DFT results

Crystal	Symmetry	Theory	Result
CaMgSeS	Amm2	DFT-HSE06	average distance d_avg from Se to the 5 nearest atoms 2.767 Å
AgBaBiS2Se	Pm	DFT-HSE06	average distance d_avg from Se to the 5 nearest atoms 3.054 Å; average distance d_avg from S to the 5 nearest atoms 2.918 Å